DFT results

kosmochlor (NaCrSi₂O₆) was studied in RPBE, where its G_iso equals 68.8 GPa, its orientation-averaged Young's modulus equals 171 GPa, its orientation-averaged Poisson's ratio equals 0.244, its C11 equals 189 GPa, its C12 equals 75.4 GPa and its C13 equals 48.5 GPa.
Within AM05, wolframite InTaO4 (space group P2/c) is found to have a G_iso of 70.8 GPa, an orientation-averaged Young's modulus of 188 GPa, an orientation-averaged Poisson's ratio of 0.324, a C11 of 254 GPa, a C12 of 147 GPa and a C13 of 145 GPa.